First-principles data

- isolated slab with 6 metal-atom layers built from bulk ferroelectric Pca21 ZrO2 in the (111) orientation, polar axis c, each 1 by 2 cell of 92 Å² takes up 2 OH⁻ on the positive face and as many H⁺ on the negative, and has 1 O vacancy plus mid-film doping with 2 La for Zr: r2SCAN+rVV10 (remark: not checked against measurements) site-averaged lanthanum effective coordination number 7.55, ⟨d_bond⟩ of La 2.456 Å, ⟨q_Bader⟩ of La 2.14 e, shortest La–La distance 3.54 Å, shortest La–V_O distance 3.34 Å, change in bond vectors far from the dopant atoms (mean) 0.04 Å
- a free-standing (101) film of 6 cation layers cut from anatase (I41/amd) TiO2, 2×1 cell, bare, doped with 1 La for Ti and 1 interstitial H per 39 Å² cell, dopants in the middle layers: r2SCAN+rVV10 (remark: not checked against measurements) site-averaged lanthanum effective coordination number 6.4, ⟨d_bond⟩ of La 2.440 Å, ⟨q_Bader⟩ of La 2.21 e, distance between the closest pair of La and H atoms 3.20 Å, change in bond vectors far from the dopant atoms (mean) 0.04 Å